First-principles data

Task: estimate the HSE06 result for CaMn2Sn2 (space group I4/mmm) (on the lattice of BaMn2Sn2).
Answer: mean density of states in a window of roughly ±0.2 eV centred on E_F 0.199 states/eV per atom and max. atomic spin moment m_s 4.554 μB

Task: estimate the PBEsol result for Au6 In1 (space group C2/m, monoclinic).
Answer: enthalpy of formation -0.08 eV atom⁻¹

Task: estimate the DD-r2SCANH result for Cs3 S2 Se2 Ta1 (space group Fmm2, orthorhombic) (+2% (001) biaxial strain).
Answer: calculated direct gap E_g,dir 4.600 eV

Q: What does PBEsol give for Au2 Cu2 Sb1 Sn1 (space group R3m, rhombohedral)?
A: The volume per atom is 19.6 Å³ per atom.